Within RPBE+D3, a 2D slab of In2SeS (R3m) (4 layers thick) (remark: doubtful) is found to have a CBM depth below vacuum of 5.0 eV.

CoPtNi6Si8 (Pm) was studied in PET-OMat-S (machine-learned potential), where its aggregate shear-wave velocity V_S equals 3.132 km s⁻¹ and its Debye temperature from elastic wave velocities equals 450.4 K.

Neutral Ti on the Si site (next to 5 Si, 2 Ta and 3 Ti) in TiTa2Ge2Si4 (C2) (27-atom supercell) was studied in PBE, where its DOS near E_F (about ±0.4 eV) equals 0.364 states/eV per atom.

A neutral C vacancy (next to 5 Ti and 1 W) in Ti7WC4 (R3m) (24-atom cell) was studied in optB88-vdW, where its DOS near E_F (about ±0.4 eV) equals 0.744 states/eV per atom.

P substituting for S in Cd3SSe2 (P-3m1) (1 in 4) was studied in optB88-vdW (remark: doubtful), where its DOS near E_F (about ±0.4 eV) equals 0.266 states/eV per atom.

Within PBE, HfZrSi2 (010) (Pmc21) (5.3 Å thick film) is found to have a surface energy σ of 2.3 J/m^2.

Hg2AlIn3Se8 (C2) was studied in PBEsol, where its atomic volume equals 28 A^3/atom.

Within rVV10, Bi substituting for Se (next to 2 Ge and 1 Sn) in SnGe3SSe3 (Pm) (1 in 12) is found to have a substitution energy of 1.7 eV.

Within PET-MAD-S 1.6+D3(BJ) (machine-learned potential), a neutral missing S atom (site 3 of 3) in TiS3 (P21/m) (biaxially strained by -1% in the (001) plane, supercell of 32 atoms, titanium-rich) is found to have a defect formation energy of -1.2 eV.

Within LDA, Li5Cl3Br2 (R-3m) is found to have a Debye temperature from elastic wave velocities of 371.8 K.

Cs6OBrCl3 (R-3c) was studied in PBEsol, where its effective mass of electrons equals 0.38 mₑ.

Co4GeSi3 (Pm) was studied in LDA, where its DOS near E_F (about ±0.4 eV) equals 0.571 states/eV per atom and its largest on-site spin moment equals 0.000 Bohr magnetons.